DFT results

crystal, system, theory, remark, result
amorphous Si3N4 with 4.3 NH2 and 4.3 NH per nm², "reaction N-H* + HfCpCl3 → N-Hf(C5H5)Cl2* + HCl (HfCpCl3 = trichloro(cyclopentadienyl)hafnium) at a full inhibitor layer of acetic acid (bound by AcOH + NH2* → C2H3O2* + NH3; 4.3 per nm²), less one molecule per cell,, 1.16 nm² cell, gas at 10 Pa", transition-state theory on rev-vdW-DF2//r2SCAN+rVV10, not checked against measurements; its edge-sharing tetrahedra may be unusually reactive; one patch of a glass that a learned potential made; the slab has a lower form; with estimated vibrations, "Arrhenius activation energy at 250 °C, relative to the adsorbed state 1.58 eV; log10 of the rate constant from the adsorbed state in s⁻¹ at 250 °C -2.1; log10 of the reactive uptake coefficient at 250 °C -12.4"
bare Mo(110) surface, "reaction MoO2Cl2 → MoO2Cl* + Cl* at a full inhibitor layer of trimethoxy(propyl)silane (bound by Si(nPr)(OMe)3 → SiC5H13O2* + CH2O* + ½ H2; 2.0 per nm²), less one molecule per cell,, 10 Pa gas pressure, 1.54 nm² cell", transition-state theory on rev-vdW-DF2//r2SCAN+rVV10, not checked against measurements; an unconfirmed saddle; with estimated vibrations, "Arrhenius activation energy at 400 °C, relative to the adsorbed state 0.29 eV; log10 of the rate constant from the adsorbed state in s⁻¹ at 400 °C 11.1; decadic logarithm of the reverse reaction rate constant, k in s⁻¹, at 400 °C 9.6; log10(r_fwd / s⁻¹) per site at 400 °C, reverse reaction neglected 4.2"
amorphous Al2O3 with 7.2 OH per nm², "reaction MoCl5 → MoCl4* + Cl* at a full inhibitor layer of hexafluoroacetylacetone (enol) (bound by Hhfac + OH* → C5HO2F6* + H2O; 2.7 per nm²), 1.11 nm² cell, gas at 10 Pa", transition-state theory on optB88-vdW//r2SCAN+rVV10, not checked against measurements; an unconfirmed saddle; one patch of a glass that a learned potential made; the slab has a lower form; with estimated vibrations, "Arrhenius activation energy at 400 °C, relative to the adsorbed state 2.04 eV; log10 of the rate constant from the adsorbed state in s⁻¹ at 400 °C -5.0; log10(r_fwd / s⁻¹) per site at 400 °C, reverse reaction neglected -13.6"
bare noncrystalline HfO2, "reaction [C4H9S]* + MoCl5 → Cl* + [C4H9S]MoCl4 at a full inhibitor layer of butanethiol (bound by BuSH → C4H9S* + H*; 0.8 per nm²), 10 Pa gas pressure, 1.19 nm² cell", transition-state theory on HSE06-D3(BJ)//r2SCAN+rVV10, not checked against measurements; one patch of a glass that a learned potential made; with estimated vibrations, "Arrhenius activation energy at 400 °C, relative to the adsorbed state 1.37 eV; log10 of the rate constant from the adsorbed state in s⁻¹ at 400 °C 3.0; decadic logarithm of the reverse reaction rate constant, k in s⁻¹, at 400 °C 8.0; Arrhenius activation energy for desorption of the gaseous product at 400 °C 1.36 eV; log10 k_des (k_des in s⁻¹) for the gaseous product at 400 °C 8.4; log10 of the reactive uptake coefficient at 400 °C 0.0"